Computed values

MS2 predicts that Zr2VC2N in P-3m1 has a V/N of 11.3 Å³ per atom.
DFT-r2SCAN predicts that tetragonal Pd2Ta3 in I4/mmm (+2% (001) biaxial strain, out-of-plane dimension fixed) (remark: without LO-TO splitting) has a highest optical phonon frequency at Γ of 172 cm-1.
LDA (VWN) gives YNi4Ge in Cmmm a N(E) within ~0.2 eV of EF of 0.649 states/eV per atom.
EAM (force field) gives Fe6Co4NiPd in C2/m (remark: doubtful: it relaxed to a cell whose proportions differ from the given one's by over 8%) a frequency of the lowest Γ-point optical mode (negative values denote imaginary frequencies) of 70.90 cm-1.
DFT-r2SCAN gives Zr2FeIn in P4/mmm (remark: doubtful: it relaxed to a cell whose proportions differ from the given one's by over 8%; without LO-TO splitting) a highest optical phonon frequency at Γ of 202 cm-1.
DFT-HSE06 gives cubic InCdLi2 in F-43m a formation energy from the elements of -0.33 eV atom⁻¹.
rVV10 predicts that rhombohedral Sb2Se2Te in R3m (-2.4% [1-100] uniaxial strain) has a strain energy per atom of 3.224 meV per atom and a uniaxial stress (tension positive) of -1.431 GPa.
r2SCAN+rVV10 predicts that monoclinic MnPtS4 in P2/m (remark: not the ground state) has a maximum site-projected spin moment of 3.156 μ_B.
SevenNet-l3i5 (machine-learned potential) predicts that cubic GaIrTiZn in F-43m has a frequency of the lowest Γ-point optical mode (negative values denote imaginary frequencies) of 105.5 cm-1.
r2SCAN+D3(BJ) predicts that rhombohedral SiSTe in R-3m ((0001) biaxial strain, ε = +1.5%) has a N(E) within ~0.2 eV of EF of 0.323 states/eV per atom, a strain energy per atom of 5.217 meV per atom and a mean in-plane stress σ∥ (positive = tensile) of 2.422 GPa.
DFT-PBEsol gives rhombohedral Ga2Al2PBi3 in R3m (in the unit cell of Ga2Al2PSb3) a N(E) within ~0.2 eV of EF of 0.086 states/eV per atom.
DFT (LDA) predicts that scheelite-type calcium molybdate in I41/a has a formation energy from the elements of -2.87 eV atom⁻¹. As measured, CaMoO4 (I41/a) has a formation enthalpy of -369.5 kcal/mol (298 K).
AM05 predicts that trigonal dihafnium nitride in P-3m1 has a V/N of 15.2 Å³ per atom.
PBEsol+DMFT predicts that Ca3Cu2O5 in Immm has a maximum dynamically screened moment of a d shell in the paramagnetic state of 0.504 μ_B, a largest instantaneous d-shell magnetic moment of 0.857 μ_B and a m*/m_band of 4.715.
MACE-MPA-0 (machine-learned potential) gives cubic spinel cadmium indate ((111) biaxial strain, ε = -1.2%) a strain energy per atom of 2.889 meV per atom and a mean in-plane stress σ∥ (positive = tensile) of -2.714 GPa.
DFT-PBEsol gives Zr2ZnIn in I4/mmm (remark: without LO-TO splitting) a highest optical phonon frequency at Γ of 214 cm-1.